Computed values

Crystal & Space group & Functional & Lightness (L*) & CIELAB a* & b* coordinate in CIELAB colour space & Chroma in the CIE L*a*b* colour space \\
\hline
tetragonal Ba$_{4}$AuZn & P4/mmm & r²SCAN+rVV10 & 76 & 0.00 & 8 & 8 \\
orthorhombic Ta$_{2}$Rh$_{3}$Pd$_{3}$ & Pmmm & r2SCAN & 82 & 2 & -1 & 2 \\
BaCa2Pd2 & C2/m & r2SCAN & 73 & 4 & 6 & 7 \\
Ca6MgIn & I4/mmm & r2SCAN & 82 & 7 & 13 & 15 \\
tetragonal NdFeSi & P4/nmm & r2SCAN & 72 & 2 & 2 & 3 \\
CrCuAl2 & P4/mmm & r2SCAN & 76 & 0.00 & 2 & 2 \\
tetragonal Ca$_{2}$Cu$_{6}$Ge$_{5}$ & I4/mmm & r2SCAN & 71 & 20 & 13 & 23 \\
cubic Mo$_{3}$Zn$_{2}$N & P4$_{1}$32 & r2SCAN & 78 & 1 & 2 & 2 \\